Computed values

| Formula | Space group | System | Theory | Remark | Result | measured |
|---|---|---|---|---|---|---|
| Al₃Sc₂SiGe | No. 2 | biaxially strained by +1.5% in the (001) plane | DFT-PBEsol | - | volume 17.4 Å³/atom | - |
| C₃₂H₂₂CuN₈O₄S₄ | No. 1 | at 2 GPa | rVV10+SOC | - | net magnetic moment 0.01 μB/atom | - |
| NbSi | No. 216 | - | rSCAN | - | density of states within about 0.4 eV of the Fermi level 0.901 states/eV per atom | - |
| Na3Ba3Sb2Bi | P-62m | at 3 GPa | DFT-r2SCAN | - | mean electron effective mass 0.28 m_e | - |
| SiBr4 | C2/c | - | DD-r²SCANH | - | calculated band gap 7.38 eV | - |
| lead molybdate | No. 88 | at 16 GPa | DFT-PBEsol | - | elastic constant C44 25.03 GPa | PbMoO4 (I41/a) at ambient pressure: C44 = 26.4 GPa (single crystal, 293 K) |
| GaCo₃ | No. 139 | constrained to the Rh₃Ga lattice | DFT-r2SCAN | - | net magnetic moment 1.29 μB/atom | - |
| Co₃Si | No. 221 | FM ordering | MS1 | - | density of states within about 0.4 eV of the Fermi level 0.475 states/eV per atom; spin polarisation near the Fermi level -29.95 %; largest spin moment on one atom 1.238 μB | - |
| Pt₆TiY | No. 123 | [110]–[001] shear strain: +3.38% | DFT-HSE06 | - | density of states within about 0.2 eV of the Fermi level 0.336 states/eV per atom; energy relative to the unstrained cell 6.541 meV/atom; shear stress 3.894 GPa | - |
| beta-FeB | Pnma | - | r²SCAN+SOC | - | calculated band gap 0.00 eV | band gap = 0 eV (a metal, no gap) |
| C15H26O3S | P1 | at 0.5 GPa | GW (G0W0@HSE06) | - | calculated smallest direct gap 7.534 eV | - |
| BiAuCa | No. 186 | biaxially strained by +3% in the (0001) plane | DFT-PBEsol | - | density of states within about 0.2 eV of the Fermi level 0.156 states/eV per atom; energy relative to the unstrained cell 19.03 meV/atom; mean in-plane stress, positive in tension 3.775 GPa | - |
| AlCdCuTe₃ | No. 8 | - | DFT-HSE06 | - | calculated smallest direct gap 1.466 eV; hole mass (harmonic mean over directions) 0.286 m_e | - |
| AlPbMn₂ | No. 123 | - | optB86b-vdW | doubtful: the cells may differ in a second way, such as a distortion that only some of them made, so their differences needn't come from the stated change | net magnetic moment 1.48 μB/atom | - |
| HgS | P3121 | - | rev-vdW-DF2 | - | formation energy -0.11 eV/atom | formation enthalpy = -58.2 kJ/mol (298 K, red form) |
| La2MnO4 | I4/mmm | - | DFT-r2SCAN | - | density of states within about 0.2 eV of the Fermi level 0.121 states/eV per atom; spin polarisation near the Fermi level 27.07 %; largest spin moment on one atom 4.186 μB | - |